First-principles data

Formula  System  Method  Remark  Stable charge with the Fermi level at the VBM of 4H-SiC [e]  Stable charge with the Fermi level at the CBM of 4H-SiC [e]
interstitial C close to the interfaces between SiO2 and both polar basal faces of 4H-SiC (model 3)  0.6 Å into the amorphous SiO2 from interface 2, the C face, (000-1), of 4H-SiC against SiO2, bonded to 1 C + 1 O at charge +2, bonded to 1 C + 1 H + 2 Si at charge -2  TASK  one site in one model; shallow levels aren't counted; includes a wider rearrangement of the stack; the defect moves or rebonds away from this site  2  -1
interstitial carbon close to the interface of Al2O3 with the (0001) face of 4H-SiC  C-face (000-1) 4H-SiC/a-Al2O3 interface 2, 0.6 Å on the Al2O3 side, bonded to 1 C + 1 O in the +2 state and to 1 Al + 1 C + 1 O in the -4 state  HSE06  one site in one model; shallow levels aren't counted; includes a wider rearrangement of the stack  0.00  -4